Simulation summary

Calculations on La₆In₂N (space group Fm3̄m) with r2SCAN (remark: metallic, and in good metals electrons carry most of the heat) yield a B/G ratio of 1.45, a longitudinal sound velocity of 3.52 km s⁻¹, a shear wave velocity of 2.11 km s⁻¹, a v_m of 2.33 km s⁻¹, a Debye temperature of 223 K and a minimal lattice thermal conductivity (k_min) of 0.44 W/(m K).
Calculations on rhombohedral CsGeCl3 (space group R3m) with r2SCAN+rVV10 yield a B/G ratio of 1.65, a longitudinal sound velocity of 2.85 km s⁻¹, a shear wave velocity of 1.65 km s⁻¹, a v_m of 1.83 km s⁻¹, a Debye temperature of 174 K and a minimal lattice thermal conductivity (k_min) of 0.35 W/(m K).
With r2SCAN, we obtain for NaZnP (space group P4/nmm) a B/G ratio of 1.64, a longitudinal sound velocity of 5.02 km s⁻¹, a shear wave velocity of 2.91 km s⁻¹, a v_m of 3.23 km s⁻¹, a Debye temperature of 363 K and a minimal lattice thermal conductivity (k_min) of 0.86 W/(m K).
Calculations on FeVSbO₆ (space group P4₂nm) with r2SCAN+U yield a B/G ratio of 1.98, a longitudinal sound velocity of 8.20 km s⁻¹, a shear wave velocity of 4.50 km s⁻¹, a v_m of 5.02 km s⁻¹, a Debye temperature of 680 K and a minimal lattice thermal conductivity (k_min) of 2.0 W/(m K).
Calculations on Ca₂Rh₅B₂Sb (space group P4/mbm) with r2SCAN (remark: metallic, and in good metals electrons carry most of the heat) yield a B/G ratio of 2.63, a longitudinal sound velocity of 5.33 km s⁻¹, a shear wave velocity of 2.68 km s⁻¹, a v_m of 3.00 km s⁻¹, a Debye temperature of 366 K and a minimal lattice thermal conductivity (k_min) of 1.0 W/(m K).
Calculations on Sr₄PdAu₃ (space group Pmm2) with r2SCAN (remark: metallic, and in good metals electrons carry most of the heat) yield a B/G ratio of 2.16, a longitudinal sound velocity of 3.04 km s⁻¹, a shear wave velocity of 1.63 km s⁻¹, a v_m of 1.82 km s⁻¹, a Debye temperature of 176 K and a minimal lattice thermal conductivity (k_min) of 0.37 W/(m K).
With r2SCAN+rVV10, we obtain for Au₂SbTe₂ (space group P3̄m1) (remark: metallic, and in good metals electrons carry most of the heat) a B/G ratio of 5.05, a longitudinal sound velocity of 2.15 km s⁻¹, a shear wave velocity of 0.85 km s⁻¹, a v_m of 0.97 km s⁻¹, a Debye temperature of 98 K and a minimal lattice thermal conductivity (k_min) of 0.25 W/(m K).
With r2SCAN, we obtain for HfTaSnC (space group P3̄m1) (remark: metallic, and in good metals electrons carry most of the heat) a B/G ratio of 1.74, a longitudinal sound velocity of 4.82 km s⁻¹, a shear wave velocity of 2.75 km s⁻¹, a v_m of 3.05 km s⁻¹, a Debye temperature of 358 K and a minimal lattice thermal conductivity (k_min) of 0.89 W/(m K).
Calculations on BaSiP2 (space group I-42d) with r2SCAN+rVV10 yield a B/G ratio of 1.84, a longitudinal sound velocity of 5.18 km s⁻¹, a shear wave velocity of 2.91 km s⁻¹, a v_m of 3.23 km s⁻¹, a Debye temperature of 332 K and a minimal lattice thermal conductivity (k_min) of 0.73 W/(m K).
With r2SCAN, we obtain for NbPd5Zn4 (space group P4/mmm) (remark: metallic, and in good metals electrons carry most of the heat) a B/G ratio of 2.61, a longitudinal sound velocity of 5.00 km s⁻¹, a shear wave velocity of 2.52 km s⁻¹, a v_m of 2.83 km s⁻¹, a Debye temperature of 346 K and a minimal lattice thermal conductivity (k_min) of 0.95 W/(m K).
With r2SCAN, we obtain for Ag₃Co(CN)₆ (space group P3̄1m) a B/G ratio of 2.51, a longitudinal sound velocity of 3.50 km s⁻¹, a shear wave velocity of 1.79 km s⁻¹, a v_m of 2.00 km s⁻¹, a Debye temperature of 228 K and a minimal lattice thermal conductivity (k_min) of 0.58 W/(m K).
Calculations on Y₂NiPt (space group Pmc2₁) with r2SCAN (remark: metallic, and in good metals electrons carry most of the heat) yield a B/G ratio of 3.58, a longitudinal sound velocity of 3.94 km s⁻¹, a shear wave velocity of 1.78 km s⁻¹, a v_m of 2.01 km s⁻¹, a Debye temperature of 216 K and a minimal lattice thermal conductivity (k_min) of 0.55 W/(m K).